| Compound | System | Functional | Remark | Result |
|---|---|---|---|---|
| decomposition of surface-bound SiCl(CH3)2 to surface-bound Si(CH3)2 and chlorine adatom on Ru(0001) | - | rev-vdW-DF2 | this method missed its lab check | E_a from the adsorbed reactant 0.00 eV |
| the reaction Al(CH3CH(CH2)CH3)3I* → Al(CH3CH(CH2)CH3)3* + I* on Al-terminated θ-CuAl2(001) | - | r²SCAN+rVV10//rev-vdW-DF2 | the same calculation in rev-vdW-DF2 missed its lab check | E_a from the adsorbed reactant 0.50 eV |
| MoOCl4(ads) → MoOCl3(ads) + Cl(ads) on Mo(110) at a NH precoverage of 10.7 nm⁻² | slab cell with a surface area of 1.12 nm² | RPBE//rev-vdW-DF2 | the layer rearranges into a higher form than its reference, and a lower one may exist | E_a from the adsorbed reactant 0.39 eV; apparent activation barrier, referenced to the gas-phase reactant -0.76 eV |
| the reaction SiH2I2* → SiHI2* + H* on Si-terminated HfSi(210) (axes b < c < a) | - | rev-vdW-DF2 | this method missed its lab check; it probably has a faster way to split | E_a from the adsorbed reactant 0.19 eV; apparent activation barrier, referenced to the gas-phase reactant -1.89 eV |
| the reaction CCCC* → CCC* + C* on Si-terminated CoSi2(111) | - | r²SCAN+rVV10//rev-vdW-DF2 | the same calculation in rev-vdW-DF2 missed its lab check; the surface itself rearranges; the saddle has no imaginary mode on a rigid slab | E_a from the adsorbed reactant 1.90 eV |
| reaction Ir(EtCp)(cod)* → Ir(cod)* + (EtCp)* on Ir(211) | cod: 1,5-cyclooctadiene | r²SCAN+rVV10//rev-vdW-DF2 | the same calculation in rev-vdW-DF2 missed its lab check | E_a from the adsorbed reactant 0.57 eV; apparent activation barrier, referenced to the gas-phase reactant -4.58 eV |
| formation of Mo(NH2)Br3* and HBr* from Mo(HBr)(NH2)Br3* on the Mo/N-terminated (001) facet of β-phase Mo2N | - | RPBE//rev-vdW-DF2 | - | E_a from the adsorbed reactant 0.03 eV |
| the reaction CH3N* → CH2N* + H* on Si-terminated C54-TiSi2(111) | - | RPBE//rev-vdW-DF2 | - | E_a from the adsorbed reactant 1.26 eV |